DFT results

Formula, System, Method, Remark, Result
"substrate-free TiO₂ film (tetragonal rutile, P42/mnm) with (110) orientation and 6 layers of cations", "2×1 cell, bare, doped with 1 Mg for Ti and 1 O vacancy per 38 Å² cell, dopants in the outermost cation layer", r2SCAN+rVV10, not checked against measurements, mean change on doping in the bond vectors of cation layer 1 (counted from the face near the dopants) 0.44 Å; mean change on doping in the bond vectors of cation layer 2 (counted from the face near the dopants) 0.15 Å; mean change on doping in the bond vectors of cation layer 3 (counted from the face near the dopants) 0.09 Å; mean change on doping in the bond vectors of cation layer 4 (counted from the face near the dopants) 0.05 Å; mean change on doping in the bond vectors of cation layer 5 (counted from the face near the dopants) 0.02 Å; mean change on doping in the bond vectors of cation layer 6 (counted from the face near the dopants) 0.01 Å
aluminum oxide, "Al primary knock-on atom (PKA), corundum structure, bonded to 6 O, 190-atom cell at 0 K, kicked along [0.22 -0.47 0.25 1], 41° from pointing at a bonded neighbour, on a line that passes 0.7 Å from the Al atom 2.6 Å ahead, one trajectory after a recoil of 39.1 eV", r2SCAN molecular dynamics, an atom ends near the limit at which its site counts as vacant, number of vacant Al sites left 1; number of vacant O sites left 0.00
α-cristobalite SiO2(101) with 4.9 single silanols per nm², "Fe atom (in FeHS; bonded to S, and to 2 O of the surface) of the adsorbed product of the step O-Fe(C5H5)* + H2S → O-Fe(SH)* + CpH (earlier: FeCp2 binds at O-H and loses Cp as CpH), coverage 0.61 per nm²", r2SCAN ΔSCF on r2SCAN+rVV10 geometries, "its lab check passed, but had no case like this; its calibration, in a metal, may not carry over; the product may have lower forms; less sure, as electrons probably drifted into a level that the hole pulls down; about the mean of a spin-split line; functionals disagree widely; less sure for a transition metal in a compound", "core-level Fe 2p3/2 binding energy (from the vacuum level of the adsorbate-free surface, calibrated to one measured line) 715.71 eV"
one Re atom on free-standing monolayer 1H-MoSe2 with two neighbouring empty Se columns, "where it lands, in a periodic sheet of 77 atoms", HSE06+rVV10 on r2SCAN+rVV10 geometries, -, highest filled level relative to the vacuum (on the atom's side) -5.58 eV; lowest empty level relative to the vacuum (on the atom's side) -4.63 eV